DFT results

* S on O's site near the interface of amorphous Al2O3 on monolayer MoS2, 6.6 Å into the amorphous Al2O3 from interface 1, at a site bonded to 3 Al: r2SCAN+rVV10 (remark: one site in one model; includes a wider rearrangement of the stack; the same calculation in HSE06 missed its lab check) ε(+2/0) − E_VBM (monolayer MoS2) 0.43 eV
* interstitial O near the interface of amorphous HfO2 on monolayer MoS2, 0.4 Å into the monolayer MoS2 from interface 1, bonded to 3 Hf at charge +1, bonded to 3 Hf at charge -2: TASK (remark: one site in one model; includes a wider rearrangement of the stack; the defect moves or rebonds away from this site; not converged with the cell's size; its depth differs with its charge; the same calculation in HSE06 missed its lab check) ε(0/-2) − E_VBM (monolayer MoS2) 1.59 eV